Computed values

[PBEsol] hydroxylated (101) face of α-cristobalite SiO2 with 4.9 OH nm⁻² present as single silanols, band of the skeletal bend at CH bonded to two C and Hf (the lower in wavenumber of 2 such; 2 modes per cell) at the reacting site before the step O-Hf(C5H5)(OH)2* + H2O → O-Hf(OH)3* + CpH (earlier: HfCp(NMe2)3 binds at O-H and loses NMe2 as HNMe2, then H2O replaces the grafted group's NMe2 with OH, releasing HNMe2 (twice)), 1.6 nm² cell (remark: not checked against measurements; rough, from few k-points): infrared intensity (per cell, summed over both in-plane directions) = 11 km/mol